Computed values

At the AM05 level, MgCdS2 (P3m1) shows a formation enthalpy of -0.97 eV per atom.
At the PET-MAD-S 1.6 (machine-learned potential) level, ordered Ca<sub>0.5</sub>Sr<sub>2.5</sub>As<sub>2</sub> (#164) shows a formation enthalpy of -1.32 eV per atom.
According to vdW-DF-cx, Ag<sub>2</sub>ZnGeTe<sub>4</sub> (#82) has a formation enthalpy of 0.00 eV per atom.
At the PBEsol level, BaY<sub>2</sub>Se<sub>3</sub> (#164) shows a formation enthalpy of -1.93 eV per atom.
At the TPSS level, KLiHgF<sub>6</sub> (#149) (remark: doubtful: it includes the strain energy of another functional's geometry) shows a formation enthalpy of -1.74 eV per atom.
According to rMS-RPBEl, VCrB (#46) has a formation enthalpy of -0.43 eV per atom.
According to HSE06+D3(BJ), SnPtS3Te (P3m1) has a formation enthalpy of -0.50 eV per atom.
According to PBEsol, KNaZn2P2 (P-3m1) has a formation enthalpy of -0.43 eV per atom.
At the AM05 level, ScGaAl2N4 (Cmmm) (remark: doubtful: it includes the strain energy of another functional's geometry) shows a formation enthalpy of -1.03 eV per atom.
According to LDA, Mo4SnGeC2 (P-6m2) has a formation enthalpy of -0.13 eV per atom.
According to MACE-MPA-0 (machine-learned potential), RbB<sub>2</sub>NbO<sub>6</sub> (#148) (remark: doubtful) has a formation enthalpy of -2.62 eV per atom.
At the PBEsol level, La<sub>2</sub>Co<sub>2</sub>I (#187) shows a formation enthalpy of -0.67 eV per atom.
At the LDA level, YRu<sub>2</sub>GeAs (#107) (remark: doubtful: it includes the strain energy of another functional's geometry) shows a formation enthalpy of -0.72 eV per atom.
At the MS2 level, Al$_{4}$AgRhY$_{2}$ (Amm2) (remark: doubtful: it includes the strain energy of another functional's geometry) shows a formation enthalpy of -0.64 eV per atom.
According to vdW-DF3-opt2, Ag<sub>2</sub>PbS<sub>3</sub> (#36) has a formation enthalpy of -0.14 eV per atom.
At the MS-PBEl level, Cd4S3Se (I4/mmm) shows a formation enthalpy of -0.44 eV per atom.
At the HSE06 level, Ga<sub>3</sub>AlSb<sub>3</sub>As (#6) shows a formation enthalpy of -0.29 eV per atom.
According to MS0, TiTaMoRu (#99) has a formation enthalpy of -0.44 eV per atom.
At the r²SCAN level, Cu<sub>4</sub>TiSe<sub>4</sub> (#121) shows a formation enthalpy of -0.59 eV per atom.
According to LDA, SrHOBr (P63mc) has a formation enthalpy of -2.31 eV per atom.
According to r²SCAN+rVV10, YTeH (#12) has a formation enthalpy of -0.62 eV per atom.
According to HSE06, Sc<sub>2</sub>ZnC (#194) has a formation enthalpy of -0.46 eV per atom.
According to WC, MgCdSi2S6 (R3) (remark: doubtful: it includes the strain energy of another functional's geometry) has a formation enthalpy of -0.73 eV per atom.
In experiments on TiAl3 (γ, I4/mmm), the formation enthalpy is -142.3 kJ/mol. According to RPA@r²SCAN, L12 TiAl3 (Pm-3m) has a formation enthalpy of -0.37 eV per atom.
According to SevenNet-0 (machine-learned potential), W<sub>2</sub>Ge (#164) has a formation enthalpy of -0.02 eV per atom.
According to r²SCAN-L, AlGa<sub>2</sub>B<sub>6</sub> (#166) has a formation enthalpy of 0.29 eV per atom.
At the optB86b-vdW level, VMoPt4 (Pmmm) (remark: doubtful: it includes the strain energy of another functional's geometry) shows a formation enthalpy of -0.47 eV per atom.
At the TM level, Ca<sub>2</sub>CdH<sub>6</sub> (#225) shows a formation enthalpy of -0.22 eV per atom.
At the PBEsol level, Ca<sub>2</sub>MgNAs (#123) shows a formation enthalpy of -1.05 eV per atom.
At the r²SCAN level, Au<sub>2</sub>PdIn (#119) shows a formation enthalpy of -0.30 eV per atom.
At the PBEsol level, CuTi$_{2}$B$_{2}$ (P4/mbm) shows a formation enthalpy of -0.63 eV per atom.
According to PBEsol, KCs<sub>2</sub>BP<sub>2</sub> (#139) has a formation enthalpy of -0.19 eV per atom.